Computed values

Within r²SCAN, the (100) surface of TaNiAs (Pnma) (no spin) is found to have a work function of 4.11 eV.
Co5AlSi2 (11-20) (R-3m, no. 166) was studied in r²SCAN, where its work function equals 4.80 eV.
Within r²SCAN, Co4Rh (101) (I4/m, no. 87) is found to have a work function of 4.45 eV.
Within r²SCAN, the (110) surface of ZrTc (Pm-3m) is found to have a work function of 4.26 eV.
Within r²SCAN, LuCo4Ge2 (310) (P42/mnm, no. 136) is found to have a work function of 4.09 eV.
The (01-15) surface of NbCr4C3 (R-3m) was studied in r²SCAN, where its work function equals 4.02 eV.
Be3SiB2 (102) (P42/nmc, no. 137) was studied in r²SCAN, where its work function equals 4.03 eV.
LaTh3Cr8Si8 (113) (P4/mmm, no. 123) was studied in r²SCAN, where its work function equals 3.77 eV.
Within r²SCAN, TaRe2C2 (01-15) (R-3m, no. 166) is found to have a work function of 4.44 eV.
The (0001) surface of Os2TaAl (P-3m1) was studied in r²SCAN, where its work function equals 4.55 eV.
Within r²SCAN, Mn2Cu (015) (Immm, no. 71) is found to have a work function of 4.38 eV.
Within r2SCAN+rVV10, Cu3AlTe4 (101) (I-42m, no. 121) is found to have a work function of 5.18 eV.
Sc3ZrO6 (30-1) (P21/m, no. 11) was studied in r²SCAN, where its work function equals 3.21 eV.
Sc2CS (10-14) (R-3m, no. 166) was studied in r2SCAN+rVV10, where its work function equals 4.07 eV.
Within r²SCAN, the (100) surface of ScFe4Si2 (Pnnm) is found to have a work function of 3.74 eV.
Ga8BiAs6N (110) (F-43m, no. 216) was studied in r²SCAN, where its work function equals 4.72 eV.
Zr5Pt3C (10-12) (P63/mcm, no. 193) was studied in r²SCAN, where its work function equals 3.98 eV.
Within r²SCAN, BaTi2Bi2 (001) (I4/mmm, no. 139) is found to have a work function of 1.47 eV.
B2 CdO (310) was studied in r²SCAN, where its work function equals 4.92 eV.
Within r²SCAN, LiZn2FeS4 (120) (Pmc21, no. 26) is found to have a work function of 5.95 eV.
Within r²SCAN, Nb4SiC2 (130) (Cmcm, no. 63) is found to have a work function of 4.15 eV.
Within r²SCAN, NbBeB (11-22) (P-6m2, no. 187) is found to have a work function of 4.32 eV.
Within r²SCAN, the (111) surface of ScPt2Sn (Fm-3m) is found to have a work function of 4.65 eV.
HfZn3 (010) (Cmcm, no. 63) was studied in r²SCAN, where its work function equals 4.56 eV.
Within r²SCAN, orthorhombic YNiO3 perovskite (121) is found to have a work function of 5.91 eV.
The (201) surface of NbMoFeRu3ZnSn (P4/nmm) was studied in GGA-PBEsol, where its work function equals 4.53 eV.
Co4ZnGa3 (211) (Im-3m, no. 229) was studied in r²SCAN, where its work function equals 4.48 eV.
Mn2Pd6B (201) (P4/mmm, no. 123) was studied in r²SCAN, where its work function equals 4.75 eV.
Within r²SCAN, HfWSi (210) (Pnma, no. 62) is found to have a work function of 4.49 eV.
Mn3CoPd2 (103) (P4/mmm, no. 123) was studied in r²SCAN, where its work function equals 4.31 eV.
Within r²SCAN, Cu2Sb-type MnAlGe (110) is found to have a work function of 4.10 eV.
Mo2O3 (110) (P4/mbm, no. 127) was studied in r²SCAN, where its work function equals 5.63 eV.